Computed values

According to r2SCAN + T-matrix and Boltzmann transport, Li_{Si} in 4H-SiC (4H polytype, quasi-cubic (k) Si site, neutral, 3 unpaired electrons, 1e20 defects/cm³) (remark: this method missed its lab check; leaves out scattering by the defect's spin or reorientation; the change in the bonds probably reaches beyond the atoms calculated) has a 300 K lattice thermal conductivity k⊥c of 199 W/m·K and a lattice contribution to the thermal conductivity in the c direction at 300 K of 173 W/m·K.